Calculated properties

When a neutral Ti-on-As antisite in Ti4As3 (I-43d) (28-atom cell) is calculated with r2SCAN meta-GGA, the mean radial shift ⟨Δr⟩ of the defect's first neighbours (negative if inward) is 0.093 angstrom and the maximum host-atom displacement is 0.124 angstrom.
We ran rVV10 on S-site N (N_S) (site 1 of 3) in HfS3SeSn (P-1) (sublattice concentration 1/12) and found that its computed energy gap between occupied and unoccupied states is 0.000 eV.
When a neutral Nb vacancy (9-fold site) in Nb3Te2 (I4/mmm) (25-atom cell) is calculated with r2SCAN+D3(BJ), the mean radial shift ⟨Δr⟩ of the defect's first neighbours (negative if inward) is -0.033 angstrom and the maximum host-atom displacement is 0.065 angstrom.
We ran GW (G₀W₀@PBEsol) on the (11-20) surface of CdTiTeO6 (P312) (7.7 Å film) and found that its computed VBM–CBM gap is 4.22 eV.
We ran HSE06 hybrid DFT on the (11-20) surface of CsScS2 (R3m) (17.2 Å film) and found that its E_vac − E_CBM is 1.42 eV.
When Heusler AlCo2Nb (Fm-3m) is calculated with PBEsol+DMFT, the largest screened d-shell local moment in the paramagnetic phase is 0.570 Bohr magnetons and the largest equal-time local magnetic moment of any d shell is 1.709 Bohr magnetons.
We ran DFT-LDA on the (11-20) surface of PdAu2 (R-3m) (4.3 Å film) and found that its work function is 5.36 eV.
When the α-strontium uranate (11-20) surface (film 3.9 angstroms in thickness) is calculated with PET-OMat-S (machine-learned potential), the E_surf is 0.50 J m⁻².
When Cd substituting for Au in NiAu4Cu2 (I4/mmm) (25% Cd) is calculated with r2SCAN meta-GGA, the cell parameter a is 5.841 angstrom, the c is 6.587 angstrom, the mean distance between the dopant and its 10 nearest neighbours is 2.760 angstrom and the change in cell volume per atom is 1.718 %.
When a neutral Cs interstitial in Cs3Ag3P2 (R-3m) (32-atom cell) is calculated with r2SCAN meta-GGA, the maximum host-atom displacement is 1.565 angstrom.
We ran HISS on a sheet of Ti2SnPtSe8 (C2/m) (1 layer) and found that its E_vac − E_CBM is 5.12 eV.
We ran PBEsol+DMFT on intermetallic MnFeNiGa (F-43m) and found that its largest screened d-shell local moment in the paramagnetic phase is 3.160 Bohr magnetons and its largest equal-time local magnetic moment of any d shell is 3.406 Bohr magnetons.
We ran PET-OMAD-S (machine-learned potential) on Ti-site Al (Al_Ti) in SeTe3TiZr (Pm) (sublattice concentration 1/4) (remark: doubtful: it includes the strain energy of another functional's geometry) and found that its substitution energy E_sub is 1.63 eV.
When the intermetallic TaAu2Cu (110) surface (P4mm) (film 6.1 angstroms in thickness) is calculated with r2SCAN+SOC (remark: doubtful: it includes the strain energy of another functional's geometry), the E_surf is 1.70 J m⁻².
We ran DFT (PBEsol) on the (001) surface of KNaRu2O6 (C2/c) (13.7 Å film) (remark: not the ground state) and found that its largest single-site spin moment (m_max) is 0.448 Bohr magnetons.
When the neutral H interstitial (H_i) in intermetallic Ba2Rh (P-3m1) (36-site supercell) is calculated with HSEsol, the density of states within about 0.4 eV of the Fermi energy is 0.527 states/eV per atom.